* YSc2AlN4 [P2/m]: SevenNet-l3i5 (machine-learned potential) elastic Debye temperature θ_D 682.6 K
* ordered Ga0.25Al0.75As [Pm]: PBEsol elastic Debye temperature θ_D 360.4 K